Simulation summary

compound	symmetry	case	method	remark	net magnetization [μB per atom]	measured
Cu3Pt2Ni	Pmmm	-	OFR2	-	0.19	-
C10H14FeN4O12	P-1	-	rVV10	-	0.10	-
HfTiMn3Ge4	Fmm2	-	r²SCAN	doubtful	0.62	-
ZrMoTiS3Se3	R3	-	vdW-DF-C09	-	0.13	-
ScMn6Al2Ge4	P-6m2	spins ferromagnetic	LDA	-	0.62	-
LaPdMnGe2	I-4m2	spins up-up-down	WC	-	0.24	-
NbCr3Cu2S8	R-3m	-	PBEsol	-	0.54	-
IrBa3O6	C2/m	(010) in-plane biaxial strain of -2.4%	r²SCAN	doubtful: two programs disagree under PBEsol	0.30	-
FeMgC2O6	R-3	-	PBEsol+SOC	-	0.40	-
BiIrRbO6	P312	-	PBEsol	-	0.11	-
CoRuMoNb	F-43m	uniaxial [111] strain of +2.4%	PBEsol	-	0.03	-
Cr3Co	Pm-3n	-	PBEsol+SOC	-	0.34	-
Pd3Fe2Mn2	Imm2	+6.75% shear, axes [100] and [010]	r²SCAN	doubtful: it relaxed to a cell whose proportions differ from the given one's by over 8%	2.06	-
NiCu2O2	C2/c	↑↑ spin arrangement	r2SCANh	-	0.40	-
Co4TiSi3	I4/mmm	external pressure of 9 GPa	PBEsol	-	0.19	-
Al3Cu8CoTi4	P4/mmm	external pressure of 12 GPa	HSE06	doubtful: the cell isn't fully relaxed	0.37	-
Pt3Co7Fe2	Cm	-	mBEEF	-	1.65	-
TiCr2NiO6	R3	-	optB88-vdW	-	0.40	-
Hf2MnOs3	R-3m	-	r²SCAN	-	0.38	-
Co2ZrY	P4/mmm	-	r²SCAN	doubtful	0.33	-
AlCo2Mn	P4/mmm	-	PBEsol+SOC	-	1.01	AlCo2Mn (B2/L21): saturation moment per atom 1 μB (spontaneous magnetisation at 4.2 or 5 K)
CrCs2ClBr5	I4mm	FM	r2SCAN+SOC	-	0.26	-
Ni2Mg	Pnma	in the MgPd2 lattice	HISS	-	0.63	-
Mn2Ti	Fd-3m	++−− spin pattern	r²SCAN	-	0.00	-